DFT results

The reaction Ru(tmm)(CO)3 → RuC7H6O3* (in which the surface's O-H bond parts; Ru(tmm)(CO)3 = tricarbonyl(trimethylenemethane)ruthenium) at a full inhibitor layer of (dimethylamino)trimethylsilane (bound by SiMe3(NMe2) + H* → SiC3H9* + C2H7N; 3.1 per nm²) on hydroxylated monoclinic HfO$_{2}$(-111) surface with 2.3 terminal and 2.3 bridging OH groups per nm² (1.31 nm² supercell) was studied in ωB97M-V//r²SCAN+rVV10 (remark: not checked against measurements; other bonds change too), where its ΔE$_{r}$ for forming the adsorbed products from the non-interacting reactants equals 2.59 eV.

MoCl5 adsorbed on a full inhibitor layer of p-toluidine (bound by toluidine → C7H8N* + ½ H2; 5.6 per nm²) on clean TiN(100) (1.78 nm² supercell) was studied in rev-vdW-DF2//r²SCAN+rVV10 (remark: not checked against measurements; the adsorbed precursor is ionized, so this holds only at about one per cell), where its molecular adsorption energy (negative if bound) equals -1.01 eV.

Within r²SCAN+rVV10, trimethylgallium adsorbed on a full inhibitor layer of (dimethylamino)trimethylsilane (bound by SiMe3(NMe2) + H* → SiC3H9* + C2H7N; 2.8 per nm²) on amorphous SiO$_{2}$ with 4.1 OH/nm² (1.45 nm² supercell) (remark: not checked against measurements; one patch of a glass that a learned potential made; the slab has a lower form) is found to have a molecular adsorption energy (negative if bound) of -0.52 eV.